Computed values

compound; space group; case; theory; result
Fe14CoGa; Cmmm; -; r²SCAN; minimum anti-site pair energy -0.13 eV
Ag3 Ni1 O6; P2/m, #10; -; r²SCAN; magnetic moment 0.21 μ_B/atom
As3 Sc4 Te1; Cmmm, #65; anion: As; r²SCAN; energy change on hydrolysis to give AsH3 -1.40 eV per H₂O
C3 Hf2 Nb2; R-3m, #166; neutral C vacancy (VC), C-rich limit; r²SCAN; energy of formation 1.87 eV